Computed values

1. tetragonal O1 Te1 Zr1 (#129), conduction electrons: HSE06 with spin–orbit coupling Seebeck coefficient (1e+18 cm⁻³ doping, 900 K) -430 μV K⁻¹, Seebeck coefficient (1e+19 cm⁻³ doping, 900 K) -590 μV K⁻¹, Seebeck coefficient (1e+20 cm⁻³ doping, 900 K) -399 μV K⁻¹, Seebeck coefficient (1e+21 cm⁻³ doping, 900 K) -210 μV K⁻¹